Ru adatom defect in free-standing monolayer WSe₂ (2H phase)
functional: hybrid DFT (HSE06)
most stable charge with Fermi level in mid gap: 0.00 e
highest stable charge: 1 e
lowest stable charge: -1 e

Mn substitution at W paired with a neighbouring H adatom, free-standing 2D 2H-WS₂
functional: r2SCAN+rVV10
most stable charge with Fermi level in mid gap: 0.00 e

complex of O_Te and an adjacent in-plane V_Te in a free-standing 2H-phase MoTe₂ monolayer
functional: rev-vdW-DF2
most stable charge with Fermi level in mid gap: 0.00 e

Pd on S's site in free-standing monolayer 2H-MoS2
functional: hybrid DFT (HSE06)
remark: a charge is only barely stable
most stable charge with Fermi level in mid gap: 0.00 e
highest stable charge: 0.00 e
lowest stable charge: -1 e

Au adatom defect in free-standing monolayer MoSe₂ (2H phase)
functional: dielectric-dependent range-separated hybrid r2SCAN
most stable charge with Fermi level in mid gap: 0.00 e
highest stable charge: 1 e
lowest stable charge: -1 e